First-principles data

At the DFT-r2SCAN level, Ir3Co in I4/mmm (uniaxial strain ∥ [001]: +1%) shows a density of states within about 0.2 eV of the Fermi level of 0.762 states/eV per atom, a mean Fermi velocity of 4.787 10⁵ m/s, a spin polarisation near the Fermi level of -16.33 % and a largest spin moment on one atom of 2.067 μB.

According to DFT (LDA), Ir2NbVO8 in Pmmm has a net magnetic moment of 0.05 μB per atom.

At the DFT (LDA) level, MnCo2PtNi4 in P4/mmm shows a bulk modulus of 231 GPa.

According to DFT-PBEsol, AgCu2AsSe4 in I-42m has a density of states within about 0.2 eV of the Fermi level of 0.202 states/eV per atom, a shear modulus (Hill average) of 19.96 GPa, a Young's modulus (Hill average) of 54.49 GPa, an elastic constant C11 of 85.67 GPa, an elastic constant C12 of 62.79 GPa and an elastic constant C13 of 58.26 GPa.

At the DFT-r2SCAN level, FeCo9Ni2 in P3m1 shows an elastic constant C44 of -75.09 GPa and a largest spin moment on one atom of 2.760 μB.

At the PET-OMAD-S (machine-learned potential) level, GeSi4C2 in R3m shows a formation energy of 0.28 eV per atom.

According to PBEsol+DMFT, MgNi4Ga3 in R-3m (at p = 2 GPa) has a largest lasting moment of a d shell in the paramagnet of 0.050 μB, a largest instantaneous moment of a d shell of 0.959 μB and a mass enhancement of the quasiparticles of 1.220.

At the DFT-HSE06 level, Al5GaP5As in Pmm2 shows a mean electron effective mass of 0.31 electron masses.

According to rVV10, C3H12AlN in R3m (+2.4% (11-20) biaxial strain) has an energy relative to the unstrained cell of 0.052 meV/atom and a mean in-plane stress, positive in tension of 0.164 GPa.

At the BEEF-vdW level, Mn2Co3Ge in P6_3/mmc (remark: doubtful: it includes the strain energy of another functional's geometry) shows a formation energy of -0.01 eV per atom.

At the DFT-HSE06 level, TiVO4 in I-4m2 (+1.5% biaxial strain in the (001) plane) shows a calculated band gap of 0.00 eV.

According to DFT-r2SCAN, FePt4Zn in P4/mmm has a lowest optical phonon at the zone centre (negative if imaginary) of 55.59 cm⁻¹.

According to MACE-MPA-0+D3(BJ) (machine-learned potential), SnIBr2 in C2/m (-2% (001) biaxial strain) has a volume of 41.4 Å³ per atom.

According to DFT (LDA), WMoN2 in P-6m2 has a density of states within about 0.2 eV of the Fermi level of 0.535 states/eV per atom and a mean Fermi velocity of 6.178 10⁵ m/s.

According to DFT-PBEsol, FeCo3 in Pm-3m (in the TiCo3 lattice) has a mean Fermi velocity of 3.188 10⁵ m/s.

According to DFT-PBEsol, CoIn3 in P4_2/mnm (uniaxial strain ∥ [110]: +0.75%) (remark: doubtful: the average over energy may be far from the value at the Fermi level itself, and can even change the other way) has a density of states within about 0.4 eV of the Fermi level of 0.433 states/eV per atom.